Computed values

Task: estimate the DFT (PBEsol) result for Au1 Ga3 Ge2 Mg3 in P-62m.
Answer: density of states within about 0.2 eV of the Fermi level 0.284 states/eV per atom, shear modulus (Hill average) 27.99 GPa, Young's modulus (Hill average) 74.24 GPa, elastic constant C11 112.2 GPa, elastic constant C12 56.71 GPa and elastic constant C13 42.64 GPa

Task: estimate the DFT (PBEsol) result for NiCuSb2 in P-3m1.
Answer: density of states within about 0.2 eV of the Fermi level 0.387 states/eV per atom and mean Fermi velocity 7.298 10⁵ m/s

Task: estimate the HSE06 hybrid DFT result for CaPdAuAg in I-4m2.
Answer: density of states within about 0.2 eV of the Fermi level 0.220 states/eV per atom and mean Fermi velocity 10.50 10⁵ m/s

Task: estimate the SG4 result for Co2 Cu1 Ta1 in P4/mmm.
Answer: density of states within about 0.2 eV of the Fermi level 0.172 states/eV per atom, mean Fermi velocity 4.167 10⁵ m/s, Drude plasma energy (mean over directions) 2.800 eV, Drude plasma energy (in the basal plane) 2.900 eV, Drude plasma energy (along c) 2.589 eV and resistivity times mean free path, ρλ (mean over directions) 34.74 10⁻¹⁶ Ω m²